gaseous InBr2I, name: dibromoiodoindium by binary-encounter-Bethe (BEB) theory on Hartree-Fock orbitals with an ωB97M-V threshold (remark: this method missed its lab check) => peak total electron-impact ionisation cross-section 16.0 Å²
Cl–Si(100)(2×1) with one Si–Cl bond per dimer atom, surface Cl atom (bonded to Si, and to Al of the adsorbate; 0.2 Å below the adsorbate-free surface's top heavy atom) beside reacted AlHMe2 (split into CH4AlCl (with Cl from the slab, on Cl) and CH3 (on Si)), coverage 0.85 × 10¹⁴ cm⁻² by r2SCAN on r2SCAN+rVV10 geometries (remark: other products may be lower) => Bader atomic charge q(Cl) in the electronic ground state -0.79 e, QTAIM charge of Cl in the presence of the core hole, including the hole's charge -0.10 e